Computed values

## (-111)-oriented monoclinic ZrO$_{2}$ after surface hydroxylation (4.5 × 10¹⁴ OH/cm² in bridging sites), surface Zr atom (bonded to 6 O, and to N of the adsorbate; 1.5 Å below the adsorbate-free surface's top heavy atom) beside the adsorbed product of the step O-Zr(C5H5)(NMe2)2* + H2O → O-Zr(C5H5)(NMe2)(OH)* + HNMe2 (earlier: ZrCp(NMe2)3 binds at O-H and loses NMe2 as HNMe2), surface coverage 0.75 nm⁻²
PBEsol ΔSCF on r2SCAN+rVV10 geometries results
remark: its lab check passed, but had no case like this; the product may have lower forms; less sure for a transition metal in a compound
Zr 3d5/2 chemical shift referenced to the substrate's own Zr 3d5/2 line: -0.05 eV